tetragonal ordered GeSe<sub>0.5</sub>Te<sub>0.5</sub> (space group I-42d) by PBEsol => heat of formation 0.1 eV/atom
tetragonal Zr<sub>3</sub>ScFe<sub>2</sub>Pd<sub>2</sub> (space group I4mm) by PBEsol => incompressibility 144 GPa